Calculated properties

Zirconium-site scandium (Sc_{Zr}) in ZrZn3 (space group P6_3/mmc) (1 in 6) was studied in optB88-vdW (remark: doubtful: it includes the strain energy of another functional's geometry), where its substitution energy equals -0.20 eV.
Tin-site indium (In_{Sn}) (next to 3 S) in ordered SnS0.5Se0.5 (space group R3m) (1 in 14) was studied in hybrid DFT (HSE06) (remark: doubtful: it includes the strain energy of another functional's geometry), where its substitution energy equals -0.02 eV.
Cd substituting for Ga in a sheet of GaSF (1 in 12) was studied in DFT (PBEsol), where its substitution energy equals 2.96 eV.
Within DFT (r2SCAN), silicon-site indium (In_{Si}) in ε-FeSi (1 in 16) (remark: doubtful: it includes the strain energy of another functional's geometry) is found to have a substitution energy of 2.91 eV.
Within DFT (PBEsol), antimony-site selenium (Se_{Sb}) in ordered InAs0.75Sb0.25 (space group P1) (1 in 4) (remark: doubtful) is found to have a substitution energy of -0.48 eV.
Nickel-site gold (Au_{Ni}) in NiGa5 (space group I4/mcm) (1 in 4) was studied in DFT (PBEsol) (remark: doubtful), where its substitution energy equals 0.81 eV.
Gallium-site cadmium (Cd_{Ga}) in ordered LaGa0.5Al2.5 (space group Amm2) (1 in 4) was studied in hybrid DFT (HSE06), where its substitution energy equals 0.79 eV.
Within DFT (LDA), lithium-site silver (Ag_{Li}) (site 2 of 2) in hexagonal LiO (1 in 16) is found to have a substitution energy of 6.18 eV.
As substituting for Sb (11-fold site) in Li2Sb (space group P-62c) (1 in 12) was studied in DFT (LDA) (remark: doubtful: it includes the strain energy of another functional's geometry), where its substitution energy equals -0.29 eV.
Cadmium-site mercury (Hg_{Cd}) (site 2 of 3) in ordered Cd0.6Zn0.4S0.6Te0.4 (space group Cm) (1 in 9) was studied in r2SCAN+D3(BJ)-ATM, where its substitution energy equals 1.05 eV.
Carbon-site boron (B_{C}) in AlNbCN (space group P3m1) (1 in 9) was studied in hybrid DFT (HSE06), where its substitution energy equals 0.56 eV.
Within SevenNet-0 (machine-learned potential), aluminum-site lead (Pb_{Al}) in Cr3Al (space group Pm-3n) (1 in 8) is found to have a substitution energy of 2.75 eV.
Within DFT (LDA), O substituting for N (site 1 of 2) in ScZr5N6 (space group C2/m) (1 in 18) (remark: doubtful: it includes the strain energy of another functional's geometry) is found to have a substitution energy of -1.45 eV.
Within PET-OMat-S (machine-learned potential), tantalum-site tungsten (W_{Ta}) in TaNi9Sb2 (space group P4/mmm) (1 in 4) is found to have a substitution energy of 1.42 eV.
Within PET-OMat-S (machine-learned potential), indium-site lead (Pb_{In}) (site 1 of 2) in YScInN3 (space group C2) (1 in 6) is found to have a substitution energy of 1.92 eV.
Phosphorus-site sulfur (S_{P}) (4-fold site) in RbZn4P3 (space group R-3m) (1 in 12) was studied in PET-OMat-S (machine-learned potential), where its substitution energy equals -0.71 eV.